Calculations on Th2Ni17-type Be17Ti2 with r2SCAN yield a mean Bader effective charge Q_B of Ti of 1.31 e. With r2SCAN, we obtain for Y6AgZn5 in Cmmm a CIELAB lightness L* of 74, an a* (CIELAB colour) of 1, a colour coordinate b* of 1 and a chroma C* of 2. With r²SCAN+rVV10, we obtain for PbLa2Sb in Cmcm a mean Bader effective charge Q_B of La of 1.46 e, a mean Bader effective charge Q_B of Pb of -1.25 e and a mean Bader effective charge Q_B of Sb of -1.67 e. Calculations on RuNiFeNb in Pmmm with r2SCAN yield a shear modulus of elasticity of 91.0 GPa, a Young's modulus (Y) of 240 GPa, a transverse contraction ratio of 0.32, a crystallographic density D_x of 9.59 g/cm^3, a bulk modulus −V(∂P/∂V) of 215 GPa and an elastic anisotropy (universal index) of 0.92. With r²SCAN+U, we obtain for KCuH2Se2O6Br in P2/c a number of 4p electrons per selenium atom in filled states of 2.1, an occupied Se 4p band centre relative to the VBM of -5.25 eV, a number of 4p electrons per bromine atom in filled states of 5.7, an occupied Br 4p band centre relative to the VBM of -0.67 eV, a number of 2p electrons per oxygen atom in filled states of 4.8 and an occupied O 2p band centre relative to the VBM of -3.46 eV. With r2SCAN, we obtain for Heusler GaNbRu2 an ε_2 at 3 eV excluding the intraband (Drude) term of 49 and an ε_2 at 5 eV excluding the intraband (Drude) term of 15. Calculations on RhCuIn2 in P4/mmm with r2SCAN yield a C_abs/V of a small sphere in water (400–700 nm) of 19 μm²/μm³ and a C_abs/V of a small sphere in water (700–1350 nm) of 8.5 μm²/μm³. Calculations on SnZnCuO4 in Imma with r2SCAN yield a VB1–VB2 splitting in the spin channel of the VBM of 0.00 eV.